Ge dangling bond (backed by two Ge and one Si) with added OH near the interface of SiO2 on relaxed Si0.25Ge0.75(001), 0.5 Å from interface 2 on the Si₀.₂₅Ge₀.₇₅ side; TASK (remark: one site in one model; shallow levels aren't counted; a lower structure may be missing); q (E_VBM ≤ E_F ≤ E_CBM, Si₀.₂₅Ge₀.₇₅) 0.00 e